{"compound": "CH3 adsorbed on Ir(211) precovered with 8.2 CH3 per nm²", "system": "1.09 nm² cell", "method": "rev-vdW-DF2", "remark": "this method missed its lab check on clean surfaces", "adsorption energy, with more negative values meaning stronger binding [eV]": -1.46, "adsorption energy relative to that on the clean surface (positive = destabilized) [eV]": 1.25}
{"compound": "TaCl5 adsorbed on Al-terminated Al3Ta(110) precovered with 7.2 Cl per nm²", "system": "1.4 nm² cell", "method": "RPBE//rev-vdW-DF2", "remark": "the same calculation in rev-vdW-DF2 missed its lab check on clean surfaces; the surface itself rearranges; the layer rearranges into a lower form than its reference; may include a further rebuilding of the surface", "adsorption energy, with more negative values meaning stronger binding [eV]": 0.30}
{"compound": "ClF3 adsorbed on amorphous HfO2 with 6.7 F per nm²", "system": "coverage 0.84 per nm², intact", "method": "r²SCAN+rVV10", "remark": "not checked against measurements; partly dissociated, with a bond stretched by over 18%; one small patch, and a learned potential made the glass; the surface is metastable, as it has a lower form; at best metastable, as a reacted form is lower in r2SCAN+rVV10", "E_ad (negative values indicate attraction to the surface) [eV]": -1.20}
{"compound": "H₂O* on Rh(211) with C5H5 preadsorbed at 1.7 nm⁻²", "system": "1.78 nm² cell", "method": "r²SCAN+rVV10//rev-vdW-DF2", "remark": "the same calculation in rev-vdW-DF2 missed its lab check on clean surfaces; the search may have missed a lower arrangement of the layer; the slab's lower magnetic state isn't used", "adsorption energy, with more negative values meaning stronger binding [eV]": -0.77}
{"compound": "HCl adsorbate on Si-terminated NiSi₂(111) bearing 8.7 Cl atoms nm⁻²", "system": "1.15 nm² cell", "method": "optB88-vdW//rev-vdW-DF2", "remark": "the same calculation in rev-vdW-DF2 missed its lab check on clean surfaces; the surface itself rearranges", "adsorption energy, with more negative values meaning stronger binding [eV]": -0.22, "adsorption energy relative to that on the clean surface (positive = destabilized) [eV]": 0.01}
{"compound": "Si/Ti-terminated Ti₅Si₃(0001) with adsorbed CH₂CHCCH", "method": "rev-vdW-DF2", "remark": "this method missed its lab check; the program warned about an electronic state", "adsorption energy, with more negative values meaning stronger binding [eV]": -4.69, "formation energy referenced to gas-phase CH₄ and H₂ [eV]": 2.21}
{"compound": "CH₃OH* on CH₃-precovered Ru(0001), 5.9 CH₃ nm⁻²", "system": "1.02 nm² cell", "method": "r²SCAN+rVV10//rev-vdW-DF2", "remark": "the same calculation in rev-vdW-DF2 missed its lab check on clean surfaces", "adsorption energy, with more negative values meaning stronger binding [eV]": -0.57, "adsorption energy relative to that on the clean surface (positive = destabilized) [eV]": 0.34}
{"compound": "CH₃CHCH₂ adsorbate on the Si-terminated (011) surface of PtSi (axis setting b < a < c) precovered with 15.8 Si atoms per nm²", "system": "1.58 nm² cell", "method": "optB88-vdW//rev-vdW-DF2", "remark": "the same calculation in rev-vdW-DF2 missed its lab check on clean surfaces; the surface itself rearranges; the search may have missed a lower arrangement of the layer", "adsorption energy, with more negative values meaning stronger binding [eV]": -1.96, "adsorption energy relative to that on the clean surface (positive = destabilized) [eV]": -0.25}
{"compound": "Si₂H₆ adsorbate on Si-terminated TaSi₂(101̄2) bearing 9.2 Cl atoms nm⁻²", "system": "1.53 nm² cell", "method": "RPBE//rev-vdW-DF2", "remark": "the same calculation in rev-vdW-DF2 missed its lab check on clean surfaces; the surface itself rearranges; the layer rearranges into a lower form than its reference; it may split as it lands; may include a further rebuilding of the surface; the layer is metastable", "adsorption energy, with more negative values meaning stronger binding [eV]": 0.18}
{"compound": "MoF₅ adsorbed on the N(CH₃)₂-precovered Si-terminated Mo₃Si(110) surface (3.0 N(CH₃)₂/nm²)", "system": "1.35 nm² cell", "method": "rev-vdW-DF2", "remark": "this method missed its lab check on clean surfaces; the layer rearranges into a higher form than its reference, and a lower one may exist", "adsorption energy, with more negative values meaning stronger binding [eV]": -2.53}
{"compound": "AlCl3 adsorbed on Al-terminated γ-TiAl(110) precovered with 17.5 Al per nm²", "system": "1.37 nm² cell", "method": "optB88-vdW//rev-vdW-DF2", "remark": "the same calculation in rev-vdW-DF2 missed its lab check on clean surfaces", "adsorption energy, with more negative values meaning stronger binding [eV]": -1.58, "adsorption energy relative to that on the clean surface (positive = destabilized) [eV]": 0.42}
{"compound": "SiH2(NEt2)2 adsorbed on hydroxylated wurtzite ZnO(0001), with 5.6 bridging OH per nm²", "system": "coverage 0.69 per nm², intact", "method": "rev-vdW-DF2//r²SCAN+rVV10", "remark": "not checked against measurements; the slab has an unscreened polarization field; a bond of the surface opens", "E_ad (negative values indicate attraction to the surface) [eV]": -1.56}
{"compound": "CH₂CHCHCCH₂* on Al/Cu-terminated η2-CuAl(001), Miller indices in the b < c < a setting", "method": "RPBE//rev-vdW-DF2", "remark": "the same calculation in rev-vdW-DF2 missed its lab check", "adsorption energy, with more negative values meaning stronger binding [eV]": -1.39, "formation energy referenced to gas-phase CH₄ and H₂ [eV]": 6.16}
{"compound": "RhCl(CO)₂ adsorbed on Si-terminated MnP-structured RhSi(011) (b < a < c) precovered with 12.6 H nm⁻²", "system": "1.58 nm² cell", "method": "optB88-vdW//rev-vdW-DF2", "remark": "the same calculation in rev-vdW-DF2 missed its lab check on clean surfaces; the layer rearranges into a higher form than its reference, and a lower one may exist; it may split as it lands", "adsorption energy, with more negative values meaning stronger binding [eV]": -2.28, "adsorption energy relative to that on the clean surface (positive = destabilized) [eV]": 1.17}
{"compound": "SiH₂I₂ on amorphous Al₂O₃ bearing 7.2 nm⁻² F", "system": "coverage 0.90 per nm², intact", "method": "RPBE-D3//r²SCAN+rVV10", "remark": "not checked against measurements; one small patch, and a learned potential made the glass; the surface is metastable, as it has a lower form", "E_ad (negative values indicate attraction to the surface) [eV]": -0.81}
{"compound": "triethylaluminium on clean Pd(111)", "system": "coverage 0.95 per nm², intact", "method": "r²SCAN+rVV10", "remark": "this method missed its lab check; partly dissociated, with a bond stretched by over 18%; counts from the monomer, though the vapour can be largely dimers; at best metastable, as a reacted form is lower in r2SCAN+rVV10", "E_ad (negative values indicate attraction to the surface) [eV]": -3.03}
{"compound": "Sc(N(CH3)2)3 adsorbed on Al/Sc-terminated Al3Sc(111) precovered with 15.3 Al per nm²", "system": "2.03 nm² cell", "method": "rev-vdW-DF2", "remark": "this method missed its lab check on clean surfaces; the surface itself rearranges; an adsorbed state may be short-lived", "adsorption energy, with more negative values meaning stronger binding [eV]": -4.57, "adsorption energy relative to that on the clean surface (positive = destabilized) [eV]": -1.81}
{"compound": "Al/Ru-terminated RuAl(110) with adsorbed CH₃NCH₂", "method": "rev-vdW-DF2", "remark": "this method missed its lab check", "adsorption energy, with more negative values meaning stronger binding [eV]": -1.91, "ΔE_form with CH₄, NH₃ and H₂ gases as the energy reference [eV]": 1.20}
{"compound": "NF3 adsorbed on bare In0.5Ga0.5As(110)", "system": "coverage 0.69 per nm², intact", "method": "ωB97M-V//r²SCAN+rVV10", "remark": "the same calculation in r2SCAN+rVV10 missed its lab check; the alloy is an ordered stand-in; at best metastable, as a reacted form is lower in r2SCAN+rVV10", "E_ad (negative values indicate attraction to the surface) [eV]": -0.27}
{"compound": "aniline adsorbed on GaN(0001), with H on three in four of the top Ga atoms", "system": "coverage 0.95 per nm², intact", "method": "HSE06-D3//r²SCAN+rVV10", "remark": "not checked against measurements; the slab has an unscreened polarization field; a bond of the surface opens", "E_ad (negative values indicate attraction to the surface) [eV]": -2.05}
{"compound": "TMIn on the bare InAs(110) surface", "system": "coverage 0.64 per nm², intact", "method": "RPBE-D3//r²SCAN+rVV10", "remark": "the same calculation in r2SCAN+rVV10 missed its lab check; partly dissociated, with a bond stretched by over 18%; at best metastable, as a reacted form is lower in r2SCAN+rVV10", "E_ad (negative values indicate attraction to the surface) [eV]": -0.96}
{"compound": "Ti(NMe2)4 adsorbed on bare rutile SnO2(110)", "system": "coverage 0.78 per nm², intact", "method": "HSE06-D3//r²SCAN+rVV10", "remark": "not checked against measurements; depends on the slab's thickness; at best metastable, as a reacted form is lower in r2SCAN+rVV10", "E_ad (negative values indicate attraction to the surface) [eV]": -2.63}
{"compound": "adsorbed methanol (MeOH) on the bare (110) facet of IrO₂", "system": "coverage 0.83 per nm², intact", "method": "vdW-DF2", "remark": "the same calculation in r2SCAN+rVV10 missed its lab check; the thin slab distorts", "E_ad (negative values indicate attraction to the surface) [eV]": -1.72}
{"compound": "CF₄ on the (101) face of fluorinated anatase TiO₂ with 5.2 terminal F and 5.2 bridging F per nm²", "system": "coverage 0.86 per nm², intact", "method": "ωB97M-V//r²SCAN+rVV10", "remark": "not checked against measurements", "E_ad (negative values indicate attraction to the surface) [eV]": -0.21}